DFT results

Within r2SCAN+rVV10, MnCr2Te6 (space group C2/m) (remark: metallic, and in good metals electrons carry most of the heat) is found to have a bulk over shear modulus of 2.32, a longitudinal sound speed of 2.96 km/s, a transverse sound speed of 1.55 km/s, a mean sound speed of 1.73 km/s, a Debye temperature of 174 K and a minimum lattice thermal conductivity of 0.38 W/(m K).

AuZn4 (space group I4/m) was studied in r2SCAN (remark: metallic, and in good metals electrons carry most of the heat), where its bulk over shear modulus equals 5.31, its longitudinal sound speed equals 3.64 km/s, its transverse sound speed equals 1.41 km/s, its mean sound speed equals 1.60 km/s, its Debye temperature equals 195 K and its minimum lattice thermal conductivity equals 0.60 W/(m K).

Within r2SCAN, Li3Tl (space group Fm-3m) (remark: metallic, and in good metals electrons carry most of the heat) is found to have a bulk over shear modulus of 1.72, a longitudinal sound speed of 2.96 km/s, a transverse sound speed of 1.69 km/s, a mean sound speed of 1.88 km/s, a Debye temperature of 213 K and a minimum lattice thermal conductivity of 0.51 W/(m K).

C14H20O4 (space group P-1) was studied in r2SCAN+rVV10, where its bulk over shear modulus equals 2.20, its longitudinal sound speed equals 4.27 km/s, its transverse sound speed equals 2.27 km/s, its mean sound speed equals 2.54 km/s, its Debye temperature equals 388 K and its minimum lattice thermal conductivity equals 1.3 W/(m K).